DFT results

Compound & System & Theory & Remark & Heat of reaction ΔH at 298 K [kJ/mol] \\
\hline
the gas-phase reaction MoO2Br2 + Si(OOH)(OSiH3)3 → MoO2(OOSi(OSiH3)3)Br + HBr & second reactant: a molecular model of a hydroperoxide; surface modeled: silica & r2SCAN-D4//ωB97X-D3(BJ) & not checked against measurements; the new group bends back onto the metal, which a surface may not allow & -3.5 \\